Computed values

CrNbN2 (P4/mmm)
functional: r2SCAN
magnetization M: 0.7 μB per atom